Crystal & Case & Functional & Remark & d_avg of the bonds involved in the stretching mode [angstrom] \\
\hline
(101) surface of α-cristobalite SiO₂ with 4.9 Q³ silanols/nm² & band of the S-H stretch of SH bonded to Hf (one mode per cell) at the reacting site after the step O-HfI3* + H2S → O-HfI2(SH)* + HI (earlier: HfI4 binds at O-H and loses I as HI), cell area 1.6 nm² & rev-vdW-DF2 & the product may have lower forms & 1.358 \\